{"compound": "Nb5Ir4Pd", "space_group": "P4/mmm, tetragonal", "method": "r2SCAN-L", "density of states within about 0.2 eV of the Fermi level [states/eV per atom]": 0.820}
{"compound": "Sc3NiAu2(10-10) surface", "space_group": "P-3m1, trigonal", "system": "8.0 Å slab", "method": "HSE", "density of states within about 0.2 eV of the Fermi level [states/eV per atom]": 0.491}
{"compound": "Zr6AlN(11-20) surface", "space_group": "R-3, rhombohedral", "system": "12.6 Å slab", "method": "vdW-DF-C09", "density of states within about 0.2 eV of the Fermi level [states/eV per atom]": 1.088}
{"compound": "MoIr3", "space_group": "P63/mmc", "system": "(0001) surface, 6.6 Å film", "method": "r2SCAN+SOC", "density of states within about 0.2 eV of the Fermi level [states/eV per atom]": 0.628}
{"compound": "MgRh4Se8(001) surface", "space_group": "F-43m, cubic", "system": "5.2 Å slab", "method": "GGA-PBEsol", "density of states within about 0.2 eV of the Fermi level [states/eV per atom]": 0.710}
{"compound": "Ru3PtAl4(11-20) surface", "space_group": "R-3m, rhombohedral", "system": "4.2 Å slab", "method": "r²SCAN", "density of states within about 0.2 eV of the Fermi level [states/eV per atom]": 1.108}
{"compound": "AuBi", "system": "(110) surface slab, about 10 Å thick, with copper in place of the outermost gold", "method": "GGA-PBEsol", "remark": "doubtful", "density of states within about 0.2 eV of the Fermi level [states/eV per atom]": 0.577}
{"compound": "chromium diphosphide (CrP2)", "space_group": "C2/m, monoclinic", "method": "HSE03", "density of states within about 0.2 eV of the Fermi level [states/eV per atom]": 0.133}
{"compound": "Mn2Zn5(110) surface", "space_group": "C2/c, monoclinic", "system": "8.6 Å slab", "method": "HSE", "remark": "not the ground state", "density of states within about 0.2 eV of the Fermi level [states/eV per atom]": 0.328, "largest spin moment on one atom [μB]": 4.372}
{"compound": "Sc4Ag2ZnGa(11-20) surface", "space_group": "R-3m, rhombohedral", "system": "7.1 Å slab", "method": "HSE", "density of states within about 0.2 eV of the Fermi level [states/eV per atom]": 0.670}
{"compound": "Y3GeTe2(100) surface", "space_group": "Immm, orthorhombic", "system": "6.3 Å slab", "method": "GGA-PBEsol", "density of states within about 0.2 eV of the Fermi level [states/eV per atom]": 0.766}
{"compound": "BaSnBi2(001) surface", "space_group": "Cmcm, orthorhombic", "system": "9.0 Å slab", "method": "GGA-PBEsol", "density of states within about 0.2 eV of the Fermi level [states/eV per atom]": 0.544}